At the r2SCAN+rVV10 level, Al in place of Hf paired with a vacancy of O at the 180° domain wall on (010) in polar orthorhombic (Pca21) Hf0.5Zr0.5O2 (with the tetragonal pattern reversed and the polar layers in register, which is locally Pbca, cations ordered in planes that alternate along c, charge +1, defect at (0, 0, 0) and (0.25, -0.25, -0.25) of the non-polar parent's cell, 3-fold O site, one defect per 53 Å² of wall) (remark: not checked against measurements; uncorrected for its images' field, which can attract the wall) shows a binding energy to the wall (positive if they attract) of -0.004 eV and a size of its energy difference between the two domains of 0.722 eV.
At the PBEsol on r2SCAN+rVV10 geometries level, V_O at the 180° (010) domain wall in orthorhombic Pca2_1 Hf0.5Zr0.5O2 (tetragonal pattern maintained, in-register polar layers, cation planes alternating along the c axis, defect charge +2, position (0.25, 0.75, 0.25) in nonpolar parent coordinates, O site with CN = 3, DW area per defect 53 Å²) (remark: not checked against measurements; the wall slides freely from some places; the wall is held partway through a step, so it depends on the defects' spacing; uncorrected for its images' field, which can attract the wall) shows a binding energy to the wall (positive if they attract) of 0.523 eV.
At the r2SCAN on r2SCAN+rVV10 geometries level, Bi-for-Ba substitution at the (100) 180° domain wall of tetragonal BaTiO3 (strained to match SrTiO3 in a and b, defect carrying charge +1 at (0, 0, 0) in units of the non-polar parent's lattice vectors, sheet density of one defect per 65 Å² of wall) (remark: not checked against measurements; the defect partly reverses its neighbours; uncorrected for its images' field, which can attract the wall) shows a binding energy to the wall (positive if they attract) of 0.001 eV and a size of its energy difference between the two domains of 0.000 eV.
According to r2SCAN on r2SCAN+rVV10 geometries, Y in place of Hf at the 180° domain wall on (100) in polar orthorhombic (Pca21) HfO2 (with the tetragonal pattern kept and the polar layers in register, charge -1, defect at (0, 0, 0) of the non-polar parent's cell, one defect per 51 Å² of wall) (remark: not checked against measurements; the fixed cell favours places midway through a step; uncorrected for its images' field, which can attract the wall) has a binding energy to the wall (positive if they attract) of 0.079 eV.
According to HSE06 on r2SCAN+rVV10 geometries, lanthanum substituted on the hafnium site at the 180° domain wall on (010) in ferroelectric Pca2_1 HfO2 (defect of charge -1 at (0, 0, 0) in paraelectric parent coordinates, one per 106 Å² of wall, tetragonal pattern unreversed, polar layers unshifted) (remark: not checked against measurements; uncorrected for its images' field, which can attract the wall) has a binding energy to the wall (positive if they attract) of 0.197 eV and a size of its energy difference between the two domains of 0.004 eV.
At the PBEsol on r2SCAN+rVV10 geometries level, In replacing Ga at the 180° (21-30) DW in wurtzite-phase GaN (kinked IDB*, kink spacing 2½ cells, migrating by kink motion, charge state 0, one defect per 87 Å² of wall) (remark: not checked against measurements) shows a binding energy to the wall (positive if they attract) of 0.015 eV and a size of its energy difference between the two domains of 0.000 eV.
According to r2SCAN+rVV10, Hf in place of Al at the 180° domain wall on (10-10) in wurtzite AlN (the zigzag inversion boundary IDB*, at -2% biaxial strain across the polar axis, charge +1, one defect per 92 Å² of wall) (remark: not checked against measurements; uncorrected for its images' field, which can attract the wall) has a binding energy to the wall (positive if they attract) of 0.013 eV and a size of its energy difference between the two domains of 0.000 eV.
According to r2SCAN+rVV10, Al-for-Ti substitution at the (100) 180° domain wall of tetragonal BaTiO3 (strained to match SrTiO3 in a and b, defect carrying charge -1 at (0.5, 0.5, 0.5) in units of the non-polar parent's lattice vectors, sheet density of one defect per 65 Å² of wall) (remark: not checked against measurements; uncorrected for its images' field, which can attract the wall) has a binding energy to the wall (positive if they attract) of 0.008 eV and a size of its energy difference between the two domains of 0.000 eV.
At the HSE06 on r2SCAN+rVV10 geometries level, tantalum substituted on the hafnium site at the 180° domain wall on (010) in ferroelectric Pca2_1 HfO2 (defect of charge +1 at (0, 0, 0) in paraelectric parent coordinates, one per 53 Å² of wall, tetragonal pattern unreversed, polar layers unshifted) (remark: not checked against measurements; uncorrected for its images' field, which can attract the wall) shows a binding energy to the wall (positive if they attract) of 0.212 eV and a size of its energy difference between the two domains of 0.000 eV.
At the r2SCAN on r2SCAN+rVV10 geometries level, a vacancy of N at the 180° domain wall on (10-10) in wurtzite AlN (the zigzag inversion boundary IDB*, charge +1, one defect per 93 Å² of wall) (remark: not checked against measurements; uncorrected for its images' field, which can attract the wall) shows a binding energy to the wall (positive if they attract) of 0.220 eV and a size of its energy difference between the two domains of 0.000 eV.
According to r2SCAN on r2SCAN+rVV10 geometries, paired La_Zr and V_O at the 180° DW on (010) in o-ZrO2 (Pca2_1) (sign change of the tetragonal order parameter at a locally Pbca wall, polar sheets in register, charge +1 defect at (x, y, z) = (0, 0, 0) and (-0.25, -0.25, -0.25) of the nonpolar parent cell, 3-fold O site, one such defect every 54 Å² of wall) (remark: not checked against measurements; the defect changes its form as the wall passes; a layer can be half reversed, so the wall's places are only nominal; uncorrected for its images' field, which can attract the wall) has a binding energy to the wall (positive if they attract) of -0.019 eV.
At the LDA on r2SCAN+rVV10 geometries level, a pair of scandium atoms replacing aluminum at the 180-degree domain wall on (11-20) in wurtzite AlN (IDB in the armchair configuration, complex in the 0 charge state occupying (0.333, 0.667, 0) and (-0.667, -0.333, 0) of the nonpolar parent structure, one every 107 Å² of wall) (remark: not checked against measurements) shows a binding energy to the wall (positive if they attract) of 0.056 eV and a size of its energy difference between the two domains of 0.000 eV.
At the LDA on r2SCAN+rVV10 geometries level, gallium substituted on the zirconium site at the 180° domain wall on (010) in ferroelectric Pca2_1 ZrO2 (tetragonal order reversed and polar layers in registry across the DW (local Pbca structure), defect charge -1, site (0, 0, 0) of the nonpolar reference cell, 1 defect/54 Å² of DW) (remark: not checked against measurements; uncorrected for its images' field, which can attract the wall) shows a binding energy to the wall (positive if they attract) of 0.001 eV and a size of its energy difference between the two domains of 0.000 eV.
At the PBEsol on r2SCAN+rVV10 geometries level, a vacancy of O at the 180° domain wall on (010) in polar orthorhombic (Pca21) HfO2 (with the tetragonal pattern kept and the polar layers in register, charge 0, defect at (0.25, 0.25, 0.25) of the non-polar parent's cell, 4-fold O site, one defect per 53 Å² of wall) (remark: not checked against measurements) shows a binding energy to the wall (positive if they attract) of -0.002 eV and a size of its energy difference between the two domains of 0.001 eV.
At the r2SCAN on r2SCAN+rVV10 geometries level, niobium on the tantalum sublattice at the 180-degree (11-20) domain wall in R3c-phase LiTaO3 (for the Y wall, with a charge-0 defect at (0.5, 0.5, 0.5) in rhombohedral coordinates of the non-polar parent and a wall defect density of 1 per 81 Å²) (remark: not checked against measurements) shows a binding energy to the wall (positive if they attract) of -0.007 eV and a size of its energy difference between the two domains of 0.001 eV.
At the LDA on r2SCAN+rVV10 geometries level, aluminum substituted on the hafnium site at the 180° domain wall on (010) in ferroelectric Pca2_1 HfO2 (with the tetragonal pattern reversed and the polar layers in register, which is locally Pbca, at -2% biaxial strain across the polar axis, charge -1, defect at (0, 0, 0) of the non-polar parent's cell, one defect per 52 Å² of wall) (remark: not checked against measurements; uncorrected for its images' field, which can attract the wall) shows a binding energy to the wall (positive if they attract) of 0.017 eV and a size of its energy difference between the two domains of 0.000 eV.